## extra O atom at an interstitial site near the amorphous ZrO$_{2}$/amorphous Al$_{2}$O$_{3}$ interface, 4.4 Å into the amorphous ZrO2 from interface 2, bonded to 2 O + 1 Zr at charge +2, bonded to 3 Zr at charge -2
TASK results
remark: one site in one model; shallow levels aren't counted; includes a wider rearrangement of the stack; the defect moves or rebonds away from this site; its depth differs with its charge
stable charge with the Fermi level at the VBM of amorphous ZrO2: 1 e
stable charge with the Fermi level at the CBM of amorphous ZrO2: -2 e